With r2SCAN, we obtain for PdAuAg2Sn6 (P2) (+0.8% uniaxial strain along [100]) a density of states N(E) averaged over approximately E$_F$ ± 0.2 eV of 0.383 states/eV per atom, an elastic strain energy of 0.162 meV/atom and a uniaxial normal stress (compression negative) of 0.310 GPa.
With PBEsol, we obtain for CaWAs3 (C2/m) a density of states N(E) averaged over approximately E$_F$ ± 0.2 eV of 0.417 states/eV per atom.